monoclinic Cu2HgSSnTe3 [Cm, no. 8] | r2SCAN+rVV10 | ratio of bulk to shear moduli (K/G) 2.70 | compressional wave velocity 3.58 km/s | speed of sound (transverse waves) 1.78 km/s | mean sound speed 2.00 km/s | Debye temperature θ_D 198 K | κ_L,min 0.44 W m-1 K-1
orthorhombic Ag2Pd3Sr8 [Cmmm, no. 65] | DFT-r2SCAN | V/N 34.0 A^3/atom
monoclinic AgCuY [P2_1/c, no. 14] | DFT-r2SCAN | unscreened intraband plasma energy 3.13 eV | smallest eigenvalue of the unscreened plasma frequency tensor 2.95 eV | lowest bulk plasmon energy 10.91 eV | plasmonic FOM (−Re ε/Im ε) at 633 nm 0.68 | opaque-surface solar absorptance α_sol 36 % | T_vis of a 10 nm film 35 %
tetragonal BrCa8P5 [I-4, no. 82] | r2SCAN shifted to the HSE06 gap | ordinary index n_o at 589 nm (E ⊥ c) 3.02 | index of refraction for c-polarized light (589 nm) 3.08